DFT results

Formula	Symmetry	Case	Method	Remark	A_iso(⁶⁹Ga) [MHz]	⁶⁹Ga anisotropic hyperfine parameter b (A∥ = a + 2b) [MHz]
wurtzite GaN	P63mc	As on N's site next to Fe on Ga's site, charge +1, spin 2, about C3v symmetry, nucleus: Ga with 4 N at 1.92 to 1.98 Å, 2.85 Å from the atom with the most spin, mean of 3 alike	HSE06	may be spin-contaminated; the isotropic part lacks core polarization	6.00	0.77